According to SevenNet-0+D3(BJ) (machine-learned potential), BiInSb2Te6 (No. 6) has a compression modulus of 41 GPa.

According to optB88-vdW, a neutral As vacancy in AsCa2Rh3 (No. 166) (24-atom cell, from the pure elements) (remark: doubtful: it includes the strain energy of another functional's geometry) has an E_form of 3.32 eV.

According to GGA-PBEsol, Pd at the Ni position in FeNi2Pt (No. 123) (1 in 16) has a lattice parameter a of 3.646 Å, a c-axis length of 3.644 Å, an average distance from the impurity site to the 12 nearest atoms of 2.621 Å and a lattice volume change on a per-atom basis of 1.208 %.

At the r²SCAN level, Nb at the Ni position in L12 GeNi3 (1 in 24) shows a density of states within about 0.4 eV of the Fermi energy of 0.664 states/eV per atom.

At the PET-MAD-S 1.6 (machine-learned potential) level, BiSc2Se (No. 166) shows a Hill shear modulus of 38.42 GPa, a VRH Young's modulus of 95.83 GPa, an elastic constant C11 of 108.4 GPa, an elastic constant C12 of 29.87 GPa, an elastic constant C13 of 47.54 GPa and an elastic constant C33 of 102.3 GPa.

According to HSE06@PBE, Al3AsP2 (Cc) has a calculated electronic band gap of 2.19 eV.

At the GGA-PBEsol level, a neutral Mg vacancy in MgPd6Sc (No. 123) (32-atom cell, from the pure elements) shows an E_form of 3.42 eV.

According to GGA-PBEsol, a neutral O vacancy (site 3 of 3) in GeO10Si4 (No. 22) (30-atom cell) (remark: doubtful: it relaxed to a cell whose proportions differ from the given one's by over 8%) has a calculated largest gap near EF of 4.449 eV and a calculated occupied-unoccupied gap of 4.449 eV.

According to r²SCAN, Ge at the Sn position in CrSe4SnZn (No. 74) (1 in 4) has a density of states within about 0.4 eV of the Fermi energy of 0.303 states/eV per atom, a spin polarisation near the Fermi level of 33.82 %, a net spin magnetization integrated over the cell of 11.48 μ_B and a max. atomic spin moment ms of 3.113 μ_B.

At the r²SCAN level, half-Heusler FeTeTi shows a lattice parameter a of 5.844 Å.

According to r²SCAN+D3(BJ), a neutral Se vacancy in CsHSe (No. 160) (36-atom cell) has a calculated largest gap near EF of 2.679 eV and a calculated occupied-unoccupied gap of 2.679 eV.

At the SOGGA level, AuIrV6 (No. 200) shows a cell volume per atom of 13.4 Å³ per atom.

According to HSE, Nb at the W position in MoSe2Te2W (No. 164) (1 in 6) has a calculated largest gap near EF of 0.575 eV and a calculated occupied-unoccupied gap of 0.000 eV.

According to MACE-MPA-0 (machine-learned potential), a neutral Hf vacancy in HfWSi (Pnma) (24-atom cell, from the pure elements) has an E_form of 4.01 eV.

At the DD-r²SCANH level, CNNa (No. 62) shows a calculated electronic band gap of 11.46 eV.

According to HSEsol, Mn at the In position in TlSe-type GaInTe2 (No. 140) (1 in 8) (remark: doubtful: the moment doesn't fit the electron count, so bands are partly filled on this k-mesh) has a calculated largest gap near EF of 0.218 eV, a calculated occupied-unoccupied gap of 0.000 eV, a net spin magnetization integrated over the cell of 5.75 μ_B and a max. atomic spin moment ms of 5.161 μ_B.

According to optB88-vdW, Se at the Te position (site 2 of 5) in Pt4S3Te5 (No. 156) (1 in 20) (remark: doubtful: it includes the strain energy of another functional's geometry) has a ΔE_sub of -0.13 eV.

At the r²SCAN level, Cd at the Au position in AuY2Zn (No. 123) (1 in 8) shows a lattice parameter a of 3.599 Å, a c-axis length of 7.084 Å, an average distance from the impurity site to the 8 nearest atoms of 3.170 Å and a lattice volume change on a per-atom basis of 0.766 %.

According to r²SCAN, BeCuS2 (No. 115) has a calculated electronic band gap of 0.00 eV.

At the MACE-MPA-0 (machine-learned potential) level, a neutral Al vacancy in AlCTa2 MAX phase (32-atom cell, from the pure elements) shows an E_form of 2.68 eV.

According to rev-vdW-DF2, a 2D slab of ClIPb (No. 156) (4 layers) has an energy of cleavage of 0.19 J m-2.

According to TM, a (100)-oriented surface of BiCaCu (No. 129) (11.3 Å film) has a density of states within about 0.2 eV of the Fermi energy of 0.198 states/eV per atom.

At the GGA-PBEsol level, Mn at the Fe position in Be4FeSi (No. 216) (1 in 8) shows a ΔE_sub of 0.57 eV.

At the r²SCAN level, a (110)-oriented surface of InZnZr4 (No. 12) (10.9 Å film) shows a work function φ of 3.76 eV.

According to GGA-PBEsol, Pb3ZnSSe3 (Amm2) has a ΘD (elastic) of 171.4 K.

At the GGA-PBEsol level, Ir3La2Ni (No. 166) shows a cell volume per atom of 17.8 Å³ per atom.

According to GGA-PBEsol, a neutral Cl vacancy (site 5 of 5) in AtCl5La2 (No. 6) (32-atom cell) has a net spin magnetization integrated over the cell of 1 μ_B and a max. atomic spin moment ms of 0.134 μ_B.

At the GGA-PBEsol level, GaAl4P4As (Imm2) (remark: doubtful) shows a static relative permittivity of 11.2.

At the HSEsol level, a neutral Cl vacancy (next to 3 Cd) in a sheet of Cd2Cl6Mg (27-atom cell) (remark: doubtful) shows an electron affinity of 4.64 eV.

According to r²SCAN, Sb at the Bi position in BiCa2O4 (No. 141) (1 in 4) has a density of states within about 0.4 eV of the Fermi energy of 0.245 states/eV per atom.

At the HSE level, a (110)-oriented surface of Fe2Ir (No. 12) (5.3 Å film) (remark: doubtful: it includes the strain energy of another functional's geometry) shows a surface energy σ of 2.44 J m-2.

According to r²SCAN+SOC, AlNZr2 (No. 166) has a density of states within about 0.4 eV of the Fermi energy of 0.375 states/eV per atom.